First-principles data

crystal, symmetry, system, method, result
HgSe₃Zn₂, No. 9, "sulfur dopant on a selenium site (site 2 of 3), 1-in-18 replacement", HSE06, calculated max. energy gap near EF 1.414 eV; calculated energy of the lowest unoccupied state relative to the highest occupied state 1.414 eV
Pd₅V₃, No. 65, "neutral vacant palladium site (site 3 of 3), 32-atom simulation cell", r2SCAN+D3(BJ), near-EF spin polarization 31.28 %; highest spin moment of any atom 1.765 Bohr magnetons